DFT results

compound & space group & case & functional & remark & E$_{surf}$ [J m-2] \\
\hline
InKGe$_{2}$O$_{6}$ & C2/c, #15 & (001) facet, 10.9 Å film & HISS & doubtful: it includes the strain energy of another functional's geometry & 1.16 \\